Calculated properties

## rhombohedral carbon (space group R-3m), -1% uniaxial strain parallel to [0001]
rVV10 results
ΔE vs. the undeformed cell: 0.126 meV/atom
σ (uniaxial, tension positive): -0.456 GPa

## trigonal K3BiAs6Se12 (space group P-3), +2% uniaxial strain parallel to [1-100]
r2SCANh results
calculated energy gap: 2.17 eV

## tetragonal Hf2Pt2Co2ZnGa (space group P-4m2), uniaxial strain ∥ [110]: +2.25%, transverse dimensions constant
DFT-PBEsol results
total magnetic moment per atom: 0.27 μB per atom

## trigonal NbRh2Cu3Al2 (space group P3m1)
DFT-r2SCAN results
density of electronic states g(E) within roughly 0.2 eV on either side of the Fermi level: 0.455 states/eV per atom

## Cu4CdHgCl8 (space group Amm2)
GFN1-xTB (tight binding) results
atomic volume: 24.5 Å3/atom

## tetragonal ordered Hf0.8Zr0.2Mn (space group P4/mmm), AFM stacking of FM (100) layers
DFT-PBEsol results
remark: doubtful: the reference from which the result counts may be unsound
E − E_FM (FM-initialized reference): 3.78 meV per Mn atom

## monoclinic NbTaW4CN5 (space group Pm)
DFT-HSE06 results
density of electronic states g(E) within roughly 0.4 eV on either side of the Fermi level: 0.303 states/eV per atom

## monoclinic C6H7NO3 (space group P2_1/m), at 6 GPa
HSE03 results
calculated smallest valence-to-conduction band gap at the same k-point: 3.694 eV
direction-averaged hole mass m_h (harmonic mean): 1.629 m_0